DFT results

r2SCAN gives an In atom (bonded to 6 O; to 5 O without the defect; 3.61 Å from the defect) at an O vacancy holding one H (charge +1; as H on metal; the missing O was bonded to 1 In, 2 Ga and 1 Zn; nearest metals Ga at 1.7 Å, In at 2.5 Å, Ga at 2.6 Å, Zn at 2.7 Å and Ga at 3.4 Å) in low-density amorphous InGaZnO$_{4}$ (5.53 g/cm³) (remark: such values missed their lab check, which had only other elements; a learned potential made the glass) a quadrupole coupling constant C_Q of ¹¹⁵In of 176 MHz and an EFG asymmetry parameter η of 0.71.